- B4 La1 Y1 (P6/mmm): r2SCAN meta-GGA mass per unit volume 5.76 g/cm^3, signed distance to the hull of all other phases (positive above) 140 meV per atom, cohesion energy 5.91 eV per atom, electronic density of states at the Fermi level N(EF) 0.48 per eV per atom
- C2 Na2 O5 (P21): r2SCAN meta-GGA mass per unit volume 2.40 g/cm^3, cohesion energy 5.23 eV per atom
- C3 Ge2 Ti5 (R-3m): DFT (PBE) mass per unit volume 5.45 g/cm^3, signed distance to the hull of all other phases (positive above) -2 meV per atom, cohesion energy 6.59 eV per atom, electronic density of states at the Fermi level N(EF) 0.30 per eV per atom
- Co2B2O5 (cobalt pyroborate) (P-1): r2SCAN+U mass per unit volume 4.16 g/cm^3, signed distance to the hull of all other phases (positive above) 24 meV per atom
- P6 Rh7 Sc4 (Im-3m): DFT (PBE) mass per unit volume 7.14 g/cm^3, signed distance to the hull of all other phases (positive above) 33 meV per atom, cohesion energy 5.67 eV per atom, electronic density of states at the Fermi level N(EF) 0.42 per eV per atom
- antifluorite lithium telluride (Fm-3m): r2SCAN meta-GGA mass per unit volume 3.40 g/cm^3, signed distance to the hull of all other phases (positive above) -254 meV per atom, cohesion energy 3.00 eV per atom [experimental value: density 3.39 g/cm³ (fluorite, X-ray), cohesive energy 2.97 eV per atom (heats of formation)]
- GeF2 (germanium difluoride) (P212121): r2SCAN+rVV10 mass per unit volume 4.02 g/cm^3, signed distance to the hull of all other phases (positive above) 21 meV per atom, cohesion energy 4.15 eV per atom [experimental value: density 3.64 g/cm³ (orthorhombic, 298 K), cohesive energy 4.19 eV per atom (heats of formation)]
- Ba2 O14 Sr2 Zr5 (Cmmm): r2SCAN meta-GGA mass per unit volume 5.65 g/cm^3, cohesion energy 6.86 eV per atom
- Cs2 Cu1 Hg1 O3 (Imma): r2SCAN meta-GGA mass per unit volume 5.20 g/cm^3, signed distance to the hull of all other phases (positive above) 119 meV per atom, cohesion energy 2.98 eV per atom, electronic density of states at the Fermi level N(EF) 0.11 per eV per atom
- Bi1 Ca2 N1 Sr1 (P4/mmm): r2SCAN meta-GGA mass per unit volume 5.17 g/cm^3, signed distance to the hull of all other phases (positive above) 20 meV per atom, cohesion energy 3.75 eV per atom
- Li3 Si1 (R-3m): DFT (PBE) mass per unit volume 1.40 g/cm^3, signed distance to the hull of all other phases (positive above) 62 meV per atom, cohesion energy 2.55 eV per atom, electronic density of states at the Fermi level N(EF) 0.30 per eV per atom
- NdCuSi (P-6m2): r2SCAN meta-GGA mass per unit volume 6.40 g/cm^3, signed distance to the hull of all other phases (positive above) 17 meV per atom, electronic density of states at the Fermi level N(EF) 0.49 per eV per atom
- Ac1 Cs2 I6 Na1 (P21/c): r2SCAN+rVV10 mass per unit volume 4.64 g/cm^3, signed distance to the hull of all other phases (positive above) 32 meV per atom, cohesion energy 3.27 eV per atom
- Ga1 Ni4 Zn3 (P4/mmm): r2SCAN meta-GGA mass per unit volume 8.92 g/cm^3, signed distance to the hull of all other phases (positive above) 4 meV per atom, cohesion energy 3.52 eV per atom, electronic density of states at the Fermi level N(EF) 0.48 per eV per atom
- CoReO4I (R3m): r2SCAN meta-GGA mass per unit volume 4.44 g/cm^3, signed distance to the hull of all other phases (positive above) 65 meV per atom, cohesion energy 4.87 eV per atom
- Li8 O10 Sb2 (P-1): r2SCAN meta-GGA mass per unit volume 3.98 g/cm^3, signed distance to the hull of all other phases (positive above) 57 meV per atom, cohesion energy 4.18 eV per atom
- NaLiCrO4 (Imma): r2SCAN meta-GGA mass per unit volume 3.13 g/cm^3, signed distance to the hull of all other phases (positive above) 51 meV per atom, cohesion energy 4.55 eV per atom
- Ag3 C6 Cd1 K1 N6 (C2): r2SCAN meta-GGA mass per unit volume 3.05 g/cm^3, cohesion energy 4.76 eV per atom
- Cu3 Mo1 O6 (P-1): r2SCAN meta-GGA mass per unit volume 5.45 g/cm^3, signed distance to the hull of all other phases (positive above) 56 meV per atom, cohesion energy 4.67 eV per atom
- As2 Cl6 O2 (P21/c): r2SCAN+D4 mass per unit volume 2.77 g/cm^3, signed distance to the hull of all other phases (positive above) -4 meV per atom
- Hf5 Sn3 (P63/mcm): r2SCAN meta-GGA mass per unit volume 11.88 g/cm^3, signed distance to the hull of all other phases (positive above) -39 meV per atom, cohesion energy 5.63 eV per atom, electronic density of states at the Fermi level N(EF) 0.45 per eV per atom
- Cu2 Ge1 Mg1 Se4 (Pmn21): r2SCAN meta-GGA mass per unit volume 4.95 g/cm^3, signed distance to the hull of all other phases (positive above) 20 meV per atom, cohesion energy 3.51 eV per atom
- Br8 Cd1 Sn1 Th1 (I-4): optB86b-vdW mass per unit volume 5.16 g/cm^3, signed distance to the hull of all other phases (positive above) 64 meV per atom
- Hf3 N1 Zn1 (Pm-3m): DFT (PBE) mass per unit volume 12.03 g/cm^3, cohesion energy 5.84 eV per atom, electronic density of states at the Fermi level N(EF) 0.51 per eV per atom